Tl2Bi2Se5 (P-3m1, no. 164); LDA (VWN); DOS near EF (about ±0.2 eV) 0.338 states/eV per atom